First-principles data

the gas-phase dissociation V(OMe)2⁻ → V(OMe) + OCH3⁻ / ωB97M-V//ωB97X-D3(BJ) (remark: not checked against measurements) / dissociation energy D_0: 3.63 eV
fragmentation of gaseous SnF(NH2)2⁺ to Sn(NH2)2⁺ and a neutral F atom / ωB97M-V//ωB97X-D3(BJ) (remark: not checked against measurements) / dissociation energy D_0: 4.06 eV
gas-phase dissociation SnCpCl3⁺ → SnCpCl2 + Cl⁺ / ωB97M-V//ωB97X-D3(BJ) (remark: not checked against measurements) / dissociation energy D_0: 8.12 eV
loss of NH2 from gas-phase B(NH2)3⁺ to form B(NH2)2⁺ / ωB97M-V//ωB97X-D3(BJ) (remark: not checked against measurements) / dissociation energy D_0: 2.09 eV
the gas-phase dissociation AsOF⁺ → AsF + O⁺ / ωB97M-V//ωB97X-D3(BJ) (remark: not checked against measurements) / dissociation energy D_0: 8.02 eV
gas-phase dissociation SnCl2(OtBu)⁻ → SnCl2⁻ + OtBu / ωB97M-V//ωB97X-D3(BJ) (remark: not checked against measurements) / dissociation energy D_0: 3.58 eV
the gas-phase dissociation C2HF5⁻ (much stretched) → CF3 + CHF2⁻, parent molecule: pentafluoroethane / ωB97M-V//ωB97X-D3(BJ) (remark: not checked against measurements; the ion is at best metastable) / dissociation energy D_0: 2.55 eV
gas-phase dissociation HfCl4(PMe3)⁺ → HfCl4⁺ + PMe3 / ωB97M-V//ωB97X-D3(BJ) (remark: not checked against measurements) / dissociation energy D_0: 3.99 eV
gas-phase dissociation GaBr3(thf)⁺ → GaBr2(thf)⁺ + Br, thf: tetrahydrofuran / ωB97M-V//ωB97X-D3(BJ) (remark: not checked against measurements) / dissociation energy D_0: 0.71 eV
gas-phase dissociation GeMe3(NEtMe)⁺ → GeMe3⁺ + NEtMe / ωB97M-V//ωB97X-D3(BJ) (remark: not checked against measurements) / dissociation energy D_0: 2.29 eV
gas-phase dissociation SiMe2(NEt2)⁺ → SiMe(NEt2)⁺ + CH3 / ωB97M-V//ωB97X-D3(BJ) (remark: not checked against measurements) / dissociation energy D_0: 4.19 eV
anion dissociation (SF5Cl⁻ → SF5 + Cl⁻, gas phase) / ωB97M-V//ωB97X-D3(BJ) (remark: not checked against measurements) / dissociation energy D_0: 1.56 eV
gas-phase dissociation Al(iBu)Cl2⁻ → AlCl2⁻ + iBu / ωB97M-V//ωB97X-D3(BJ) (remark: not checked against measurements) / dissociation energy D_0: 1.82 eV
anion dissociation (GeH2(CO)⁻ → GeH(CO) + H⁻, gas phase) / ωB97M-V//ωB97X-D3(BJ) (remark: not checked against measurements) / dissociation energy D_0: 2.54 eV
loss of NO from gas-phase Mo(CO)(NO)⁺ to form Mo(CO)⁺ / ωB97M-V//ωB97X-D3(BJ) (remark: not checked against measurements; unsure, as CCSD(T) disagrees; spin-contaminated) / dissociation energy D_0: 1.79 eV
formation of the ZnH⁻ product ion from gas-phase ZnH(NH2)⁻ by NH2 loss / ωB97M-V//ωB97X-D3(BJ) (remark: not checked against measurements; more diffuse functions might bind the anion more; the ion is at best metastable) / dissociation energy D_0: 2.38 eV
the gas-phase dissociation GaBr3(SMe2)⁺ → GaBr3⁺ + Me2S / ωB97M-V//ωB97X-D3(BJ) (remark: not checked against measurements) / dissociation energy D_0: 2.16 eV
gas-phase dissociation Te(tBu)F⁺ → Te(tBu)⁺ + F / ωB97M-V//ωB97X-D3(BJ) (remark: not checked against measurements) / dissociation energy D_0: 3.50 eV
gas-phase dissociation Me-amd⁻ → CH3NC(CH3)NCH2⁻ + H, parent molecule: the neutral radical of the N,N'-dimethylacetamidinato ligand / ωB97M-V//ωB97X-D3(BJ) (remark: not checked against measurements) / dissociation energy D_0: 3.30 eV
the gas-phase dissociation AlEt2Cl⁻ → AlEt2 + Cl⁻ / ωB97M-V//ωB97X-D3(BJ) (remark: not checked against measurements) / dissociation energy D_0: 2.07 eV
reaction POI2⁺(g) → POI(g) + I⁺(g) / ωB97M-V//ωB97X-D3(BJ) (remark: not checked against measurements) / dissociation energy D_0: 2.56 eV
anion dissociation (SF3Cl⁻ → SF2Cl + F⁻, gas phase) / ωB97M-V//ωB97X-D3(BJ) (remark: not checked against measurements) / dissociation energy D_0: 2.70 eV
the gas-phase dissociation BOF⁻ → BO + F⁻ / ωB97M-V//ωB97X-D3(BJ) (remark: not checked against measurements; the ion is at best metastable) / dissociation energy D_0: 3.55 eV
the gas-phase dissociation SiHClI2⁺ (rearranged) → SiHClI + I⁺ / ωB97M-V//ωB97X-D3(BJ) (remark: not checked against measurements) / dissociation energy D_0: 3.97 eV
the gas-phase dissociation ScCl3(OMe2)⁻ → ScCl2(OMe2)⁻ + Cl / ωB97M-V//ωB97X-D3(BJ) (remark: not checked against measurements; a ground state's spin is unsure; spin-contaminated) / dissociation energy D_0: 5.73 eV
the gas-phase dissociation GeHF2⁻ → GeHF + F⁻ / ωB97M-V//ωB97X-D3(BJ) (remark: not checked against measurements) / dissociation energy D_0: 3.09 eV
the gas-phase dissociation AlH2(NMe3)⁻ → AlH2⁻ + NMe3 / ωB97M-V//ωB97X-D3(BJ) (remark: not checked against measurements) / dissociation energy D_0: 0.38 eV
gas-phase dissociation MoEt⁺ (rearranged) → Mo⁺ + C2H5 / ωB97M-V//ωB97X-D3(BJ) (remark: not checked against measurements) / dissociation energy D_0: 2.24 eV
the gas-phase dissociation ZnH(SiH3)⁺ → ZnH + SiH3⁺ / ωB97M-V//ωB97X-D3(BJ) (remark: not checked against measurements) / dissociation energy D_0: 1.88 eV
the gas-phase dissociation MoO2FCl⁻ → MoO2Cl⁻ + F / ωB97M-V//ωB97X-D3(BJ) (remark: not checked against measurements; a ground state's spin is unsure) / dissociation energy D_0: 5.41 eV
gas-phase dissociation ZnH(NHtBu)⁺ → Zn(NHtBu)⁺ + H / ωB97M-V//ωB97X-D3(BJ) (remark: not checked against measurements) / dissociation energy D_0: 3.08 eV
formation of the SiH⁻ product ion from gas-phase SiH(OSiH3)⁻ by SiH3O loss / ωB97M-V//ωB97X-D3(BJ) (remark: not checked against measurements) / dissociation energy D_0: 4.78 eV